| compound | case | method | remark | Δφ_Bn on switching P from pointing toward the electrode to pointing away from it [eV] |
|---|---|---|---|---|
| TiN/o-HfO2/TiN stack in short circuit ((001)-oriented Pca2_1 film, Ti-terminated (111) electrodes) | 8 cation planes thick, rock-salt TiN strained to fit the film, abrupt single-domain model, polarization counted from cubic fluorite, with 1/2 O added for each outermost cation at its top interface, at the top electrode | RPBE on r2SCAN+rVV10 geometries | the same calculation in r2SCAN+rVV10 missed its lab check; includes any change in the interface's bonding | 0.08 |